Computed values

Formula & Space group & Functional & Formation energy per atom [eV per atom] & measured \\
\hline
K2AgCu3F12 & Cm & DFT (r2SCAN) & -2.00 & - \\
Na$_{2}$HoWO$_{4}$(PO$_{4}$) & Ibca & DFT (r2SCAN) & -2.77 & - \\
KH2PO4 & P21/c & DFT (r2SCAN) & -1.95 & KH2PO4 (I-42d): formation enthalpy -1568.3 kJ/mol (298 K) \\
Na3BaEu2BiSb2 & Amm2 & r2SCAN+rVV10 & -0.97 & - \\
Nb$_{6}$PdSn & Cmmm & DFT (r2SCAN) & -0.14 & - \\
Na2Ag2HgCl6 & C2/m & r2SCAN+rVV10 & -1.24 & - \\
Sc$_{12}$MgIn$_{3}$ & P4/mmm & DFT (r2SCAN) & -0.26 & - \\
Pd$_{2}$Cu$_{2}$Al$_{3}$ & R$\bar{3}$m & DFT (r2SCAN) & -0.57 & - \\
Li$_{2}$TaNbSe$_{4}$ & P$\bar{6}$m2 & DFT (r2SCAN) & -1.20 & - \\
C14H16ClNO2 & P21 & r2SCAN+rVV10 & -0.20 & - \\
Na2Tl2CoF6 & C2/m & r2SCAN+U & -2.38 & - \\
Sr3Ca7Pd4 & C2/m & DFT (r2SCAN) & -0.38 & - \\
AgMg$_{5}$Se$_{6}$ & C2/m & DFT (r2SCAN) & -1.18 & - \\
Ce$_{2}$TeSe$_{3}$ & Pma2 & r2SCAN+rVV10 & -1.82 & - \\
Cu$_{2}$AuSi & Pmmm & DFT (r2SCAN) & 0.04 & - \\
Y$_{3}$Ir$_{2}$Cu$_{2}$Si$_{4}$ & Immm & DFT (r2SCAN) & -0.94 & - \\
YbAm$_{2}$NbO$_{6}$ & P2$_{1}$/c & DFT (r2SCAN) & -3.21 & - \\
monoclinic BaRuGa3 & Cm & DFT (r2SCAN) & -0.46 & - \\
C$_{15}$H$_{8}$F$_{5}$NO$_{3}$ & P2$_{1}$ & r2SCAN+rVV10 & -0.41 & - \\
Ag$_{2}$Au$_{2}$In & C2/m & DFT (r2SCAN) & -0.13 & - \\
Cs$_{2}$KCmCl$_{6}$ & Fm$\bar{3}$m & r2SCAN+rVV10 & -2.47 & - \\
SrRhPdSb$_{2}$ & P4/nmm & DFT (r2SCAN) & -0.79 & - \\
Sr$_{2}$Rh$_{2}$Al & C2/c & DFT (r2SCAN) & -0.54 & - \\
W$_{2}$CoIr$_{9}$ & P4/mmm & DFT (r2SCAN) & -0.24 & - \\
CdGaON & Pca2$_{1}$ & DFT (r2SCAN) & -0.93 & - \\
NaHg$_{2}$F$_{8}$ & C2/m & r2SCAN+rVV10 & -1.52 & - \\
HfVSn$_{4}$ & I4/mcm & DFT (r2SCAN) & -0.08 & - \\
Y$_{5}$ScRu$_{6}$ & Immm & DFT (r2SCAN) & -0.32 & - \\
Ag$_{3}$Sb$_{4}$S$_{8}$ & C2/m & DFT (r2SCAN) & -0.15 & - \\
Cs$_{2}$YGaBr$_{6}$ & P2$_{1}$/c & r2SCAN+rVV10 & -1.82 & - \\
RhIrGa$_{2}$ & Fm$\bar{3}$m & DFT (r2SCAN) & -0.59 & - \\
PbNb5Se8 & C2/m & DFT (r2SCAN) & -0.90 & - \\